LAK on r²SCAN geometries predicts that an O atom (bonded to 2 Ga and 1 Zn; 3.05 Å from the defect) at an O vacancy (charge +2; the missing O was bonded to 2 Ga and 1 Zn; nearest metals Zn at 2.8 Å, Ga at 2.9 Å, Ga at 3.0 Å, Zn at 3.0 Å and Ga at 3.3 Å) in a-Ga-Zn-O (cation ratio Ga:Zn = 1:2) (remark: such values missed their lab check; a learned potential made the glass; includes a lasting rearrangement of the glass) has a ¹⁷O quadrupole coupling constant (C_Q) of 4.99 MHz. r²SCAN gives an extra Ag atom in porous organosilicate dielectric (SiCOH) with 2 CH3 : 3 Si (net charge 0, mean of per-cell minimum-energy sites) (remark: the glass is a bond-switching model) a net atomic charge of Ag from Bader analysis of 0.07 e and a total spin moment of the cell of 1 Bohr magnetons. BEEF-vdW on rev-vdW-DF2 geometries predicts that an ordered monolayer of the carboxylic acid C11H5F17O2 (R-COOH → RCOO* + ½ H2, R = 1H,1H,2H,2H-perfluorodecyl) on uncoated NiAl(110) substrate (Γ = 2.47 molecules nm⁻², 2/cell) (remark: not checked against measurements) has a reaction energy per molecule relative to the uncoated surface and gas-phase molecules (negative = favorable) of -2.18 eV and a bare-substrate work function of 4.88 eV. HSE06 predicts that the Se vacancy in free-standing puckered monolayer GeSe (remark: a charge is only barely stable; such values missed their lab check) has a (0/+1) level relative to the valence band maximum of 0.15 eV, a (0/+1) level's depth below the conduction band minimum of 1.76 eV and a position of the +1/0 defect transition level relative to E_vac of -4.97 eV. r²SCAN predicts that hydrogen interstitial (H_i) in amorphous SnO2 (charge +1, hydroxyl O bonded to Sn at 2.12 and 2.15 Å, next O at 2.11 Å from H) (remark: a learned potential made the glass; this method's wavenumbers just missed their lab check) has a harmonic vibrational frequency of the O-H stretch of 3642 1/cm, a d_O-H of 0.972 angstrom and a QB(H) of 0.64 e. r²SCAN predicts that an O atom (bonded to 3 In; to 4 In without the defect; 2.41 Å from the defect) at an O vacancy holding one H (charge +1; as H on metal; the missing O was bonded to 2 In, 1 Ga and 1 Zn; nearest metals Ga at 1.9 Å, Zn at 2.1 Å, In at 2.3 Å, In at 2.7 Å and In at 3.2 Å) in amorphous In-Ga-Zn oxide (In:Ga:Zn = 3:2:1) (remark: not checked against measurements; a learned potential made the glass; without the cell's charged background, about 0.2 eV higher per unit of positive charge; with the core hole its sign may differ) has an initial-state O 1s core-level binding energy shift relative to the O average in the defect-free film of -0.06 eV and an O 1s BE shift (initial state only, same atom, defective minus pristine) of 0.18 eV. LAK on r²SCAN geometries gives an O atom (bonded to 4 Zn; 3.57 Å from the defect) at an O vacancy (charge +2; the missing O was bonded to 2 Ga and 1 Zn; nearest metals Ga at 1.9 Å, Zn at 2.2 Å, Zn at 3.3 Å, Zn at 3.5 Å and Zn at 3.5 Å) in a-Ga-Zn-O (cation ratio Ga:Zn = 1:5) (remark: such values missed their lab check; a learned potential made the glass; includes a lasting rearrangement of the glass) a ¹⁷O quadrupole coupling constant (C_Q) of 4.84 MHz. HSE06 gives an indium antisite on the phosphorus site (In_P) in zincblende indium(III) phosphide (charge 0, spin 1, about C3v symmetry, nucleus: P with 4 In at 2.53 to 2.56 Å, 4.34 Å from the atom with the most spin, mean of 3 alike) an atomic spin population (Voronoi partitioning) of 0.029 electrons, a PAW-sphere s spin population of the atom of 0.001 electrons, a PAW-sphere p spin population of the atom of 0.014 electrons and an atomic d spin population ρd (PAW sphere) of 0.001 electrons. r²SCAN predicts that the boron–magnesium complex (B_Ga–Mg_Ga) in wurtzite gallium(III) nitride in P63mc (charge 0, C1 symmetry, local vibrational mode: the 7th highest of 9, in a phonon gap) has a fraction of the mode's kinetic energy on one N atom 1.53 Å from the defect B atom of 0.24, a kinetic energy distribution (KED) fraction for the B atom in the defect of 0.19, a fraction of the mode's kinetic energy on one N atom 1.49 Å from the defect B atom of 0.18, a fraction of the mode's kinetic energy on one N atom 1.55 Å from the defect B atom of 0.11 and a fractional contribution to the mode kinetic energy from a Mg atom in the neighbourhood of the defect of 0.10. r²SCAN+rVV10 gives Ni 4-mer on Si(111) with a complete CH3 termination of one CH3 on every top Si atom (non-reacted adsorption configuration) (remark: this method missed its lab check; an atom lies within the surface; the lowest form lies wholly beneath the top layer; the flat form isn't level) an energy change on going from the flat-lying to the heaped or upright form of 0.36 eV. transition-state theory on rev-vdW-DF2//r²SCAN+rVV10 gives the etch step *HfF5 + HF(g) → *HfF5-F + H (on 1 O) (HF splitting its H-F bond) on amorphous HfO2 with 6.7×10¹⁴ F atoms/cm² (at a site where one Hf atom starts bonded to F at 1.89, F at 2.06, F at 2.09, F at 2.15, F at 2.16, O at 1.96 Å, 1.19 nm² cell) (remark: not checked against measurements; one patch of a glass that a learned potential made; one site of one small amorphous model; the surface is metastable, as it has a lower form) a log10 of the rate per empty site in s⁻¹ for gas-phase reactant at 1 Torr crossing the barrier at 250 °C of 4.4, a log10 of the rate per empty site in s⁻¹ for gas-phase reactant at 1 Torr crossing the barrier at 600 °C of 3.6, a log10 of the kinetic constant in s⁻¹ for the adsorbed molecule passing over the barrier at 25 °C of 9.6, a log10 of the kinetic constant in s⁻¹ for the adsorbed molecule passing over the barrier at 250 °C of 10.7 and a log10 of the kinetic constant in s⁻¹ for the adsorbed molecule passing over the barrier at 600 °C of 11.2. r²SCAN gives a single Br atom inserted into amorphous WSi2 (single cell, most stable site, neighbours W 2.50, W 2.57, Si 2.77 Å, no ZPE) (remark: not checked against measurements; the glass itself settled at a site, which makes this unsure; a site's energy may be too low, if the glass itself settled; a most stable site has a host atom moved to another place, and a lower one may have been missed; a learned potential made the glass) a solution energy per atom at the energetically most favourable site, relative to Br2(g) of 1.83 eV. r²SCAN gives an O vacancy near the SiO2 interface on the polar faces of 4H-SiC (model 4) (3.3 Å into the amorphous SiO2 from interface 1, the Si face, (0001), of 4H-SiC against SiO2, total charge 0, reaction: Si-Si + a free H atom → Si• + H-Si, or a bridge of H) (remark: one path at one site in one model; may include a change elsewhere in the stack; a doubtful saddle; no saddle lies above both ends; not checked against measurements) an Ea,fwd of 0.00 eV and a reverse energy barrier of 2.21 eV. HSE06 on r²SCAN geometries gives an O atom (bonded to 2 In and 1 Ga; 3.31 Å from the defect) at two interstitial H from a split H2 (charge 0; as one H on metal and a hydroxyl; the metals nearest to either H are Zn at 1.7 Å, In at 2.1 Å, Zn at 2.5 Å, Zn at 2.5 Å and In at 2.7 Å) in amorphous InGaZnO4 cooled from the melt at 270 K/ps (remark: such values missed their lab check; a learned potential made the glass) a ¹⁷O quadrupole coupling constant (C_Q) of 5.19 MHz. GGA-PBEsol gives the band of the O-H stretch of hydrogen-bonded OH bonded to Si (2 modes per cell) at the reacting site before the step O-Hf(C5H5)(OH)2* + H2O → O-Hf(OH)3* + CpH (earlier: HfCp(NMe2)3 binds at O-H and loses NMe2 as HNMe2, then H2O replaces the grafted group's NMe2 with OH, releasing HNMe2 (twice)) on α-cristobalite SiO2(101) slab bearing 4.9 single silanols (≡Si-OH) per square nanometer of surface (1.6 nm² per periodic cell) (remark: not checked against measurements; rough, from few k-points) an integrated IR absorption intensity per cell, summed over both in-plane polarisations of 3200 km/mol. GGA-PBEsol predicts that the band of the rock of CH3 bonded to Si (the higher in wavenumber of 2 such; 3 modes per cell) at the reacting site after the step SiMe3(NMe2) → SiMe3* + NMe2* on bare Cu(100) surface (1.0 nm² per periodic cell) (remark: such values missed their lab check in r2SCAN+rVV10; the product may have lower forms) has a harmonic freq. (intensity-weighted avg.) of 788 1/cm. GGA-PBEsol predicts that P at the coincidence interface of Cu(111) with Ta-terminated rock-salt TaN(111) (one solute atom per 0.72 nm², matched at 13:9 surface cells, rotated by 13.9°, TaN strained by -2.3% and -2.3%) (remark: the same calculation in r2SCAN missed its lab check; an idealized interface, with no sites tried inside the TaN; the partner has distorted; the conductor would break within itself first) has a change in Griffith work of interfacial separation per solute atom (Rice-Wang, negative if embrittling), solute on the TaN fracture surface of -1.29 eV. rev-vdW-DF2 predicts that an ordered monolayer of the thiol C11H24OS (R-SH → RS* + ½ H2, R = 11-hydroxyundecyl) on pristine Pt(111) (Γ = 3.75 molecules nm⁻², 1/cell) has a number of gauche defects in the chains of 0 per cell, a ⟨N_bonds⟩ (molecule–surface) of 3 per molecule and a mean molecule–substrate sulfur–platinum bond distance of 2.52 angstrom. HSE06 (partly with r²SCAN force constants) + T-matrix and Boltzmann transport predicts that a substitutional hydrogen impurity at the nitrogen site (H_N) in c-boron nitride (1×10²⁰ cm⁻³ neutral defects, H displaced from the lattice site after relaxation) (remark: the same calculation in r2SCAN missed its lab check; from a small supercell, whose images affect the defect strongly; rough, as a distortion around the defect is nearly unstable) has an average phonon-defect scattering rate at 3 THz due to the mass difference only of 0.022 ns⁻¹, an average phonon-defect scattering rate at 4 THz due to the mass difference only of 0.068 ns⁻¹, an average phonon-defect scattering rate at 6 THz due to the mass difference only of 0.33 ns⁻¹, an average phonon-defect scattering rate at 8 THz due to the mass difference only of 1.0 ns⁻¹, an average phonon-defect scattering rate at 12 THz due to the mass difference only of 4.4 ns⁻¹ and an average phonon-defect scattering rate at 16 THz due to the mass difference only of 16 ns⁻¹. DD-PBE0 on HSE06 geometries gives a substitutional rhodium impurity at the zirconium site (Rh_Zr) in m-zirconium oxide (charge 0, spin 1/2, about C1 symmetry, nucleus: O with 1 Rh at 1.96 Å and 2 Zr at 2.07 to 2.10 Å, 1.96 Å from the atom with the most spin) an isotropic ¹⁷O HFCC of -0.10 MHz, an anisotropic part b of the ¹⁷O hyperfine interaction (A∥ = a_iso + 2b) of 1.94 MHz, an eQV_zz/h at the ¹⁷O nucleus of -6.49 MHz and an atomic spin population (Voronoi partitioning) of -0.016 electrons. r²SCAN predicts that a single N atom inserted into amorphous W64B20N16 (without zero-point correction, top of the lowest-barrier long-range migration path in one cell, tungsten neighbors at 1.98, 2.00 and 2.12 Å) (remark: not checked against measurements; a cell of the glass isn't fully settled; the settled glass's own saddles weren't calculated, which makes the barrier unsure; exchange with the host's own atoms wasn't searched, and may be easier; for H in metallic glasses such barriers are mostly above the measured ones; a learned potential made the glass) has a per-atom permeation barrier relative to gaseous N2 of 1.24 eV. B3LYP-D4/C-PCM gives Si–N bond scission by NH4⁺/HF2⁻ in water for the Si(NHSiH3)F2-NHSiH3 cluster model of silicon nitride (3 extra explicit H2O, [preassociated etchant] = 1 M, associative mechanism) (remark: this method missed its lab check; ωB97M-V's Si-N barriers are far below those from measured etch rates) a G(top) − G(bottom) at 25 °C for the two points that set the ωB97M-V barrier of 36.9 kJ mol⁻¹. r²SCAN+rVV10//rev-vdW-DF2 gives the reaction Si2H6* → 2 SiH3* on Si-terminated NbSi2(10-12) precovered with 9.1 Cl per nm² (1.53 nm² cell) (remark: the same calculation in rev-vdW-DF2 missed its lab check on clean surfaces' barriers; the layer has a lower arrangement that the search missed; the surface itself rearranges; counts from the reactant's rearranged layer; the top may be too high, as its layer is in a higher form than the reactant's; the search may have missed a lower arrangement of the layer; may include a further rebuilding of the surface; getting through the layer probably has a higher barrier; only an estimate, as no saddle converged) an apparent activation barrier, referenced to the gas-phase reactant of 1.39 eV. r²SCAN predicts that Hf0.5Zr0.5O2 (polar orthorhombic, No. 29) doped with Sc on 3.12% of cation sites and H on 1.56% of anion sites (0 GPa, one Zr16Hf15ScO63H quasirandom supercell, spatially uniform +P to −P switching, tetragonal pathway) (remark: not checked against measurements) has an activation barrier for ferroelectric switching of 59.2 meV per formula unit, an end-point energy difference of the switching path (final minus initial) at fixed dopant arrangement of 4.0 meV per formula unit and a spontaneous polarisation along c, taken as half the switched charge of 50.8 μC/cm². rev-vdW-DF2 gives CH3C(C)OH adsorbed on Ir(100) a minimum bond length from adsorbed-species carbon to surface iridium of 2.17 angstrom, a r_max(C–C), adsorbate-internal bonds of 1.48 angstrom, a carbon–hydrogen bond length in the adsorbate of 1.10 angstrom, a carbon–oxygen bond length in the adsorbate of 1.31 angstrom and an oxygen–hydrogen bond length in the adsorbate of 1.01 angstrom. PBEsol with a finer k-mesh on r²SCAN+rVV10 geometries predicts that the short-circuited Co/wz-ZnO/Co heterostructure with all layers (0001)-oriented (8-cation-plane film, A3 (hcp) Co strained to the film's in-plane lattice, idealized abrupt single-domain geometry) (remark: the same calculation in r2SCAN+rVV10 missed its lab check; an electrode reconstructed; carriers spilled into the film in r2SCAN+rVV10, so barriers and fields reflect a pinned band edge, not the interface; includes any change in the interface's bonding) has an n-type Schottky barrier for P away from the electrode relative to P toward it of -0.71 eV. r²SCAN molecular dynamics predicts that the recoil ejection of MgF from the surface of initially bare MgO(100), with O replaced by 2 F at 2.8 per nm² (kick along the outward normal to the group MgF as a whole with ligands that it shared with its neighbours, which has 3 Mg-F and 1 F-Mg bonds to the surface and whose Mg is outermost, 1.41 nm² cell at 0 K, one trajectory after a recoil of 15.66 eV) has a MgF center-of-mass kinetic energy along the surface normal at 55.77 fs of 4.20 eV, a MgF center-of-mass kinetic energy along the surface normal at 68.11 fs of 2.98 eV, a MgF center-of-mass kinetic energy along the surface normal at 83.94 fs of 2.00 eV and a MgF center-of-mass kinetic energy along the surface normal at 100.04 fs of 1.58 eV. RPBE + harmonic transition-state theory on rescaled r²SCAN geometries and vibrations predicts that interstitial hydrogen (H_i) diffusion in N3Ta4 in I4/mmm (quantum tunneling not included, direction of highest diffusivity, lying in the (001) plane) (remark: not checked against measurements) has a log10 of the diffusion coefficient in m²/s at 100 °C of -44.2, a log10 of the diffusion coefficient in m²/s at 400 °C of -26.9, a log10 of the diffusion coefficient in m²/s at 800 °C of -18.9, an activation energy for diffusion from the Arrhenius slope at 400 °C of 2.86 eV and a log₁₀ of the diffusivity prefactor in m²/s at 400 °C of -5.5. rev-vdW-DF2 gives adsorbed H2O2 on Rh(111) with preadsorbed PF3 at 3.0 per nm² (slab cell with a surface area of 1.01 nm²) (remark: this method missed its lab check on clean surfaces) an adsorption energy (negative values indicate binding) of -0.68 eV. r²SCAN gives Zr at the symmetric [1-100] tilt grain boundary with (11-23) boundary plane in hcp Ru (solute swapped for a Ru atom 0.6 Å from the plane of the boundary, one per 0.83 nm² of boundary area) (remark: this method missed its lab check) a segregation energy from substitutional solution in bulk ruthenium (negative when the solute is bound) of -1.12 eV. RPBE//rev-vdW-DF2 gives the reaction Al(C2H5)2(Cp)* → Al(C2H5)(Cp)* + C2H5* on Al-terminated Ni2Al3(10-11) (remark: an adsorbate's ring lies on the surface, and has nearly left its metal; no saddle was found on the path) an activation energy along the proposed path, from the adsorbed reactant of 0.34 eV. HSE06 ΔSCF on r²SCAN geometries predicts that a Zn atom (neighbours O at 1.95, 1.97 and 2.04 Å; H at 1.61 Å; nearest metal Zn at 2.80 Å; 1.61 Å from the defect) at an O vacancy holding two H (charge 0; as two H on metals; the missing O was bonded to 1 In and 2 Zn; nearest metals Zn at 1.9 Å, In at 2.1 Å, Zn at 2.1 Å, Zn at 2.8 Å and Zn at 3.0 Å) in amorphous phase of In-Ga-Zn-O with 5:1:6 cation stoichiometry (remark: not checked against measurements; a learned potential made the glass; includes a lasting rearrangement of the glass) has a ΔBE(Zn 2p) relative to the Zn mean in the defect-free film of 0.15 eV.